{"compound": "orthorhombic VTiBN", "space_group": "Cmcm", "method": "DFT-r2SCAN", "B0 [GPa]": 288}
{"compound": "tetragonal Cr4KO8", "space_group": "I4/m", "method": "r2SCAN+rVV10", "B0 [GPa]": 164}
{"compound": "orthorhombic MoV5Ge2B", "space_group": "Amm2", "method": "DFT-r2SCAN", "B0 [GPa]": 200}
{"compound": "cubic AlPtRuSc", "space_group": "F-43m", "method": "DFT-r2SCAN", "B0 [GPa]": 188}
{"compound": "hexagonal Be2Pt6GdRb", "space_group": "P6/mmm", "method": "DFT-r2SCAN", "B0 [GPa]": 54}
{"compound": "monoclinic Ti11Na4O24", "space_group": "P21/m", "method": "r2SCAN+rVV10", "B0 [GPa]": 62}
{"compound": "Na2PbO3", "space_group": "C2/m", "method": "DFT-r2SCAN", "B0 [GPa]": 78}
{"compound": "orthorhombic NaSiH3", "space_group": "Pnma", "method": "DFT-r2SCAN", "B0 [GPa]": 17}
{"compound": "hexagonal AlMgB4", "space_group": "P6/mmm", "method": "DFT-PBE", "B0 [GPa]": 171}
{"compound": "orthorhombic Ge2SiO6", "space_group": "Pmc21", "method": "r2SCAN+rVV10", "B0 [GPa]": 84}
{"compound": "Ta2V3B4", "space_group": "Immm", "method": "DFT-r2SCAN", "B0 [GPa]": 276}
{"compound": "tetragonal Ta2TiGe2", "space_group": "P4/mbm", "system": "ISPIN = 1", "method": "DFT-r2SCAN", "B0 [GPa]": 188}
{"compound": "rhombohedral ULiSbO6", "space_group": "R3", "method": "DFT-r2SCAN", "B0 [GPa]": 91}
{"compound": "AgSrSF", "space_group": "P4/nmm", "method": "DFT-r2SCAN", "B0 [GPa]": 65}
{"compound": "ThSiO4", "space_group": "I41/amd", "method": "DFT-r2SCAN", "B0 [GPa]": 177}
{"compound": "hexagonal In3Au2PtLu3", "space_group": "P-62m", "method": "DFT-r2SCAN", "B0 [GPa]": 106}
{"compound": "hexagonal Al3Pd2NiY3", "space_group": "P-62m", "method": "DFT-r2SCAN", "B0 [GPa]": 100}
{"compound": "hexagonal Na2Se2", "space_group": "P63/mmc", "method": "r2SCAN+rVV10", "B0 [GPa]": 27}
{"compound": "ScPd2Au7", "space_group": "Cmmm", "method": "DFT-r2SCAN", "B0 [GPa]": 152}
{"compound": "triclinic SnB6O4N4", "space_group": "P1", "method": "DFT-r2SCAN", "B0 [GPa]": 66}
{"compound": "rhombohedral AuPt6La2", "space_group": "R-3m", "method": "DFT-r2SCAN", "B0 [GPa]": 168}
{"compound": "BeV2O4", "space_group": "P21/c", "method": "r2SCAN+U", "B0 [GPa]": 212}
{"compound": "orthorhombic Cu3SrO4", "space_group": "Cmmm", "method": "r2SCAN+rVV10", "B0 [GPa]": 103}
{"compound": "Na2PtPb4", "space_group": "P4/mmm", "method": "DFT-r2SCAN", "B0 [GPa]": 37}
{"compound": "cubic AlCoLa2O6", "space_group": "Fm-3m", "method": "r2SCAN+U", "B0 [GPa]": 216}
{"compound": "trigonal Be2MoC2", "space_group": "P-3m1", "method": "DFT-PBE", "B0 [GPa]": 259}
{"compound": "rhombohedral ZnLu2P2S", "space_group": "R3m", "method": "r2SCAN+rVV10", "B0 [GPa]": 89}
{"compound": "tetragonal PbPt2Sc2", "space_group": "P4/mbm", "method": "DFT-r2SCAN", "B0 [GPa]": 119}
{"compound": "tetragonal V6Ta2Zr", "space_group": "I41/amd", "method": "DFT-r2SCAN", "B0 [GPa]": 182}
{"compound": "BaSr2Ti2O7", "space_group": "I4/mmm", "method": "DFT-r2SCAN", "B0 [GPa]": 150}
{"compound": "cubic GaTi3", "space_group": "Pm-3m", "method": "DFT-r2SCAN", "B0 [GPa]": 122}
{"compound": "tetragonal Al4InFeHf", "space_group": "P4/mmm", "method": "DFT-r2SCAN", "B0 [GPa]": 104}